crystal & symmetry & system & method & remark & γ$_{surf}$ [J/m²] \\
\hline
beta-Cr$_2$N & P$\bar{3}$1m & (10$\bar{1}$0) facet, 16.3 Å film & DFT (PBEsol) & - & 2.88 \\
LaO & I$\bar{4}$3m & (001) facet, 11.1 Å film & DFT (PBEsol) & - & 0.58 \\
kotulskite (PdTe) & P6$_3$/mmc & (10$\bar{1}$0) facet, 14.4 Å film & DFT (PBEsol) & - & 0.57 \\
Ta2Mn & I4/mmm & (001) surface, 19.3 Å film & r2SCAN+rVV10 & - & 3.67 \\
Bi$_2$O$_3$ & Pbcn & (010) facet, 10.4 Å film & MACE-MPA-0 (machine-learned potential) & - & 0.27 \\
Cd$_2$HgS$_5$Zn$_2$ & Cm & (010) facet, 4.0 Å film & r2SCAN+D3(BJ)-ATM & - & 0.44 \\
ordered Mg$_{0.4}$Cd$_{0.6}$Te & Imm2 & (100) facet, 9.2 Å film & hybrid DFT (HSE06) & - & 0.27 \\
Sc$_3$Si & Pnma & (001) facet, 8.4 Å film & DFT (r2SCAN) & - & 1.44 \\
Ir$_5$Ru & Cmmm & (100) facet, 5.7 Å film & DFT (PBEsol) & - & 3.40 \\
CaScAuTe3 & P21/m & (100) surface, 7.8 Å film & PET-MAD-S 1.6 (machine-learned potential) & - & 0.51 \\
Fe$_3$SiW$_2$ & P6$_3$/mmc & (10$\bar{1}$0) facet, 8.1 Å film & hybrid DFT (HSE06) & doubtful: it includes the strain energy of another functional's geometry & 3.17 \\
SrPt2ZnGe & I-4m2 & (100) surface, 6.5 Å film & PET-OMAD-S (machine-learned potential) & - & 1.00 \\
CPd$_2$V$_2$ & R$\bar{3}$m & (10$\bar{1}$1) facet, 9.8 Å film & hybrid DFT (HSE06) & doubtful: it includes the strain energy of another functional's geometry & 1.93 \\
Co$_2$Ga$_4$IrNi & R$\bar{3}$m & (10$\bar{1}$0) facet, 4.7 Å film & DFT (PBEsol) & - & 1.68 \\
AgCuNiSn & P2$_1$/m & (010) facet, 8.6 Å film & DFT-LDA & doubtful: it includes the strain energy of another functional's geometry & 1.44 \\
CN$_4$Y$_5$ & R$\bar{3}$m & (11$\bar{2}$0) facet, 6.9 Å film & PET-OMat-S (machine-learned potential) & - & 1.78 \\
Al$_3$AsGa$_2$Sb$_4$ & Cm & (010) facet, 8.6 Å film & r2SCAN+D3(BJ)-ATM & - & 0.72 \\
Au$_3$BaSi & R3m & (11$\bar{2}$0) facet, 6.8 Å film & HSE03 & doubtful: it includes the strain energy of another functional's geometry & 0.77 \\
Cu$_2$V & P6/mmm & (10$\bar{1}$0) facet, 14.3 Å film & WC & doubtful: it includes the strain energy of another functional's geometry & 2.63 \\
Pt5Ni4Cu & P4/mmm & (110) surface, 3.8 Å film & MACE-MPA-0 (machine-learned potential) & - & 1.88 \\
Au$_8$Rh & I4/mmm & (001) facet, 8.1 Å film & N12 & doubtful: it includes the strain energy of another functional's geometry & 1.16 \\
AgNi$_3$Sn$_3$ & Cm & (010) facet, 6.1 Å film & DFT (r2SCAN) & - & 1.03 \\
CaMg3Zn & P21/m & (010) surface, 8.5 Å film & HSEsol & doubtful: it includes the strain energy of another functional's geometry & 0.78 \\
TaPt2 & Cmcm & (001) surface, 9.5 Å film & PET-MAD-S 1.6 (machine-learned potential) & - & 1.88 \\